Simulation summary

Sc5S2 in C2/c, (001) surface, film thickness 9.3 Å | HSE12s | theoretical bandgap energy: 0.0 eV
BaRhPdSb2 in P4/nmm, (100) surface, 9.4 Å film | optB86b-vdW | theoretical bandgap energy: 0.0 eV
Ca2LuSbO6 in R-3, (11-20) surface, film thickness 11.4 Å | HSE06 | theoretical bandgap energy: 4.0 eV
NaLiMnBr2Cl2 in Pm | LDA | theoretical bandgap energy: 1.5 eV
GaNbO4 in P2/c, (001) surface, 4.9 Å film | HSE06 | theoretical bandgap energy: 4.3 eV
PdSi2 in Pnnm | HISS | theoretical bandgap energy: 0.0 eV
La4In2O in I4/mmm, (100) surface, film thickness 7.3 Å | HSE06 | theoretical bandgap energy: 0.0 eV
SrNiF4, (010) thin film, around 7 Å in thickness, indices relative to the ordered structure's axes | HSE12s (remark: not the ground state) | theoretical bandgap energy: 7.3 eV
Ni2CuAl4 in Cm | AM05 | theoretical bandgap energy: 0.0 eV
CoAu2Sn4 in P-1 | SOGGA | theoretical bandgap energy: 0.0 eV
Pb2AuI7 in P-1 | r2SCAN+SOC | theoretical bandgap energy: 1.0 eV
Y2Ag2Sn in P4/mbm, (100) surface, film thickness 3.8 Å | HSE06 | theoretical bandgap energy: 0.0 eV
MgRuNiAl in F-43m | r2SCAN+rVV10 | theoretical bandgap energy: 0.0 eV
ordered Ta2W0.5Mo2.5 in P4/mmm | r2SCAN | theoretical bandgap energy: 0.0 eV
zinc telluride, (110) surface, film thickness 17.1 Å | HSE06@PBE | theoretical bandgap energy: 2.4 eV [experiment: bulk ZnTe (cubic, F-43m): band gap 2.26 eV (300 K)]
K2TlCl3 in Immm, (001) surface, film thickness 13.3 Å | HISS | theoretical bandgap energy: 5.0 eV
ScMoO4F in C2/m, (110) surface, 10.5 Å film | HSE06 | theoretical bandgap energy: 5.3 eV
TaV2W3 in P4/mmm | r2SCAN-L | theoretical bandgap energy: 0.0 eV
Sc2InN3 in Pmmn, (010) surface, film thickness 4.5 Å | r2SCAN+SOC | theoretical bandgap energy: 1.7 eV
TiNb2Ru3 in P-3m1, (10-10) surface, film thickness 15.2 Å | HSE06 | theoretical bandgap energy: 0.0 eV
TiZn3, (0001) thin film, ~8 Å thick, outermost Zn replaced by Cd | r2SCAN | theoretical bandgap energy: 0.0 eV
Ta9Mo in C2/m | PBEsol | theoretical bandgap energy: 0.0 eV
CsUAuTe3 in Cmcm | LDA | theoretical bandgap energy: 0.0 eV
Ba3MgAg2 in P4/mmm, (110) surface, film thickness 11.4 Å | HSE06 | theoretical bandgap energy: 0.0 eV